crystal  symmetry  case  functional  result
Cd1 Cu1 Zr1  P6̄m2, no. 187  -  DFT (LDA)  heat of formation -0.13 eV per atom
Sc₂CH₂  P3̄m1, no. 164  +1% biaxial strain in the (0001) plane  AM05  lowest optical phonon frequency at Γ (imaginary shown as negative) 216.3 cm^-1